amorphous SiO₂ (densified), reaction Si-O + H2O → Si-OH + H-O of one molecule with one Si-O bond, at one 1.62 Å bond picked as typical, with the attacked Si bonded to 4 O, and the leaving O to 2 Si at an angle of 137° to the bond; rev-vdW-DF2 on r2SCAN+rVV10 geometries (remark: barely checked against measurements; the glass is a bond-switching model; probably about 0.2 eV too low, to judge by coupled cluster on molecules; the attacked bond doesn't fully break); transition-state energy (relative to the free gas and the empty glass): 1.64 eV
amorphous InGaZnO4 (cooled at 270 K/ps), In atom (neighbours O at 2.02, 2.03, 2.08 and 2.12 Å; nearest metal Zn at 3.18 Å; 5.23 Å from the defect) at an O vacancy (charge +1; the missing O was bonded to 2 In and 1 Ga; nearest metals Ga at 1.8 Å, In at 2.0 Å, In at 2.5 Å, Ga at 3.5 Å and In at 3.5 Å); r2SCAN (remark: not checked against measurements; a learned potential made the glass; this method's Ga and In couplings were 30 to 70% too small in two measured radicals; the isotropic part lacks core polarization; this form is never the stable one in HSE06); isotropic ¹¹⁵In hyperfine coupling: 82.6 MHz; principal ¹¹⁵In hyperfine value (smallest in size): 79.4 MHz; principal ¹¹⁵In hyperfine value (middle in size): 79.6 MHz; principal ¹¹⁵In hyperfine value (largest in size): 88.9 MHz
a-HfO₂ (6.7 OH/nm²), reaction [C6H6N]* + Hf(MeCp)2Me(OMe) → Me* + [C6H6N]Hf(MeCp)2(OMe) (Hf(MeCp)2Me(OMe) = methoxo(methyl)bis(methylcyclopentadienyl)hafnium) at a full inhibitor layer of aniline (bound by aniline + OH* → C6H6N* + H2O; 4.2 per nm²), 1.19 nm² cell; rev-vdW-DF2//r2SCAN+rVV10 (remark: not checked against measurements; one patch of a glass that a learned potential made); reaction energy (from the separated reactants to the adsorbed products): -0.44 eV; reaction energy (from the separated reactants to the separated products): 0.38 eV
decomposition of surface-bound cyclo[C(CH(CH₃)₂)CH₂CH₂C(CH₃)CHCH] to adsorbed cyclo[C(CH(CH₃)₂)CHCH₂C(CH₃)CHCH] and adsorbed H over Ru(10-15); r2SCAN+rVV10//rev-vdW-DF2 (remark: not checked against measurements); reaction energy (each species adsorbed separately): -0.54 eV
clean Si(001)-2×1, band of the wag of SiH2 bonded to two Si (mixed with the twist of SiH2 bonded to two Si; one mode per cell) at the reacting site after the step Si2H6(g) → Si2H5* + H* (at the two atoms of one dimer (bare Si and bare Si)), 2.4 nm² cell; r2SCAN+rVV10 (remark: the product may have lower forms); share of the named motion in the band: 50 %